Simulation summary

According to PBE+D3(BJ), a 2D form of ordered In0.5Ga0.5Se (remark: doubtful: it includes the strain energy of another functional's geometry) has an enthalpy of mixing from the two-dimensional end members InSe and GaSe of the same structure type of 5.932 meV atom⁻¹.